Computed values

Q: What does r2SCAN give for monoclinic Hg₂Ca₃As₄ (C2/m, monoclinic)?
A: The calculated band gap E_g is 0.0 eV.

Q: What does BEEF-vdW give for L10 PtV?
A: The calculated band gap E_g is 0.0 eV.

Q: What does PBEsol give for the (100) surface of Pt2Ag (P21/m) (8.1 Å film)?
A: The calculated band gap E_g is 0.0 eV.

Task: estimate the HISS result for the (110) surface of tetragonal Au₂Sc₃Mg (P4/mmm, tetragonal) (9.7 Å film).
Answer: calculated band gap E_g 0.0 eV

Q: What does HSE06 give for the (100) surface of tetragonal PdSc₃O (I4/mcm, tetragonal) (9.0 Å film)?
A: The calculated band gap E_g is 0.0 eV.

Task: estimate the HISS result for the (010) surface of orthorhombic Al₆Co₅Fe (Cmmm, orthorhombic) (12.0 Å film).
Answer: calculated band gap E_g 0.0 eV